{"compound": "CNbW", "space_group": "P3m1", "method": "PET-MAD-S 1.6 (machine-learned potential)", "E_f [eV/atom]": -0.34}
{"compound": "CN4V2Zr3", "space_group": "P3m1", "method": "PET-OMat-S (machine-learned potential)", "lowest zone-centre optic mode frequency (negative when imaginary) [cm⁻¹]": 78.76}
{"compound": "CSc3", "space_group": "R-3c", "method": "DFT (r2SCAN)", "V/N [Å3/atom]": 19.2}
{"compound": "CaRb2S4Th", "space_group": "P2/m", "method": "MACE-MPA-0 (machine-learned potential)", "V/N [Å3/atom]": 29.9}
{"compound": "InB3AsBi3", "space_group": "Amm2", "method": "MACE-MPA-0 (machine-learned potential)", "Voigt–Reuss–Hill shear modulus [GPa]": 21.64, "Young's modulus (Voigt–Reuss–Hill average) [GPa]": 57.40, "Poisson's ratio νH in the Hill approximation": 0.326, "longitudinal sound speed in the polycrystalline material [km/s]": 3.292, "aggregate shear-wave velocity VS [km/s]": 1.672, "Debye temperature from elastic constants [K]": 196.8}
{"compound": "MoV", "space_group": "Fd-3m", "method": "hybrid DFT (HSE06)", "E_f [eV/atom]": -0.11}
{"compound": "BeCd3O4", "space_group": "I-42m", "method": "DFT (r2SCAN)", "E_f [eV/atom]": -1.56}
{"compound": "Ta3Sn", "space_group": "P4/mmm", "method": "DFT-PBEsol", "cell length a [angstrom]": 4.429, "unit-cell edge length c [angstrom]": 3.705, "density [g cm⁻³]": 15.11, "⟨dNN⟩ [angstrom]": 2.887}
{"compound": "Al3GaN6Sc2", "space_group": "P3m1", "method": "r2SCAN+rVV10", "harmonic mean of the directional hole effective masses [m₀]": 0.693}
{"compound": "YTaGe", "space_group": "P4/nmm", "method": "vdW-DF3-opt2", "DOS within ~0.2 eV of EF [states/eV per atom]": 0.987}
{"compound": "AuLaSSrTe2", "space_group": "Cmcm", "system": "(001) plane strained biaxially by -0.8%", "method": "HISS", "calculated min. direct gap [eV]": 1.724}
{"compound": "Mg3RuZr2", "space_group": "P4/mmm", "method": "TM", "V/N [Å3/atom]": 20.4}